Simulation summary

Formula, Symmetry, System, Method, Result
monoclinic SrZn2F6 (strontium zinc fluoride), C2/m, -2.4% biaxial strain in the (001) plane, DFT (PBEsol), computed lowest direct bandgap 4.777 eV
orthorhombic Mg2Cd2SeTe3, Amm2, -, DFT-LDA, hole eff. mass (directional harmonic avg.) 0.293 m₀
orthorhombic B2PAs, Pmc21, -, r2SCAN meta-GGA, minimum optical phonon frequency ω_min at the Γ point (imaginary modes negative) 145.9 cm⁻¹
rhombohedral Sr2PtCu intermetallic, R3m, -, MACE-MPA-0 (machine-learned potential), minimum optical phonon frequency ω_min at the Γ point (imaginary modes negative) 74.27 cm⁻¹